tetragonal Ga2NbV2 (space group P4/mbm)
functional: HSE12s
density of states within about 0.4 eV of the Fermi energy: 0.428 states/eV per atom

monoclinic YCa2SrSe4 (space group P2/m), neutral strontium monovacancy, calculated in a cell of 32 atoms
functional: vdW-DF-cx
density of states within about 0.4 eV of the Fermi energy: 0.210 states/eV per atom

tetragonal TiHf7C8 (space group P4/mmm)
functional: HSE06
density of states within about 0.4 eV of the Fermi energy: 0.100 states/eV per atom

trigonal Ge3Si2C (space group P3m1), neutral antisite silicon on the germanium sublattice (next to 1 C), calculated in a cell of 54 atoms
functional: HSE06
density of states within about 0.4 eV of the Fermi energy: 0.055 states/eV per atom